Calculated properties

hybrid DFT (HSE06) gives MnLiF3 (space group R3c) a calculated band gap of 5.7 eV.
r2SCAN+rVV10 gives YPtSi (space group Pnma) a calculated band gap of 0.0 eV.
hybrid DFT (HSE06) gives Li2Ga2O7B2 (space group P2_1/m) a calculated band gap of 5.9 eV.
DFT (r2SCAN) gives PdRh2H5 (space group P3m1) a calculated band gap of 0.0 eV.
DFT (r2SCAN) gives Ga2AuO4H (space group R-3m) a calculated band gap of 0.9 eV.
GW (G0W0@HSE06) gives NaRbO (space group Cmcm) a calculated band gap of 3.6 eV.
DFT (r2SCAN) predicts that MoAgNaO4 (space group Cmcm) has a calculated band gap of 2.6 eV.
r2SCAN+rVV10 predicts that Mn2O3(OH) (space group P21/m) has a calculated band gap of 0.8 eV.